Calculated properties

crystal, space group, functional, remark, E_form [eV atom⁻¹], measured
Ag1 Au2 In3, R3m, HSE06, doubtful: it includes the strain energy of another functional's geometry, -0.2, -
Cr1 Mn2 Si1, Fm-3m, r2SCAN, -, -0.1, -
Ag1 Al2 Na1 S2 Te2, C2, PBEsol, -, -0.7, -
BaSr7Si16, Pm, PET-OMat-S (machine-learned potential), -, -0.3, -
Cd1 Pt4 Sc1, F-43m, optB88-vdW, doubtful: it includes the strain energy of another functional's geometry, -0.7, -
Ga1 Pd1 Sr1, P-6m2, HSE06, doubtful: it includes the strain energy of another functional's geometry, -0.7, -
MgSeO4, I-4, PBEsol, -, -1.4, "MgSeO4 (phase not stated): formation enthalpy -968.51 kJ/mol, or -1.673 eV/atom (298 K)"
Au1 Mg1 Se4 Zn2, I-42m, r2SCAN, -, -0.7, -
NaLiIn2Te4, I-4, mBEEF, -, -0.7, -
MoAlB4, Immm, PET-OMat-S (machine-learned potential), -, -0.2, -
Li1 S1 Sb1, P21/m, PBEsol, -, -0.7, -
Ag3 Co1 Zn4, P4/mmm, HSE06, doubtful: it includes the strain energy of another functional's geometry, 0.0, -